{"compound": "clean Ru(0001)", "system": "surface Ru atom (bonded to 9 Ru, and to I of the adsorbate; level with the adsorbate-free surface's top heavy atom; one of 11 alike) beside reacted SiI4 (split into Si (on Ru) and 4 × I (on Ru)), θ = 0.99 nm⁻²", "method": "r2SCAN ΔSCF on r2SCAN+rVV10 geometries", "remark": "its lab check passed, but had no case like this; other products may be lower", "binding energy E_b of the ruthenium 3d5/2 level with respect to the Fermi energy after calibration to one experimental line [eV]": 279.71, "ΔE_B(Ru 3d5/2) relative to the substrate line [eV]": -0.28, "initial-state component of the Ru 3d5/2 binding energy shift with respect to the substrate line [eV]": -0.25, "relaxation contribution to the Ru 3d5/2 chemical shift with respect to the substrate peak [eV]": -0.03}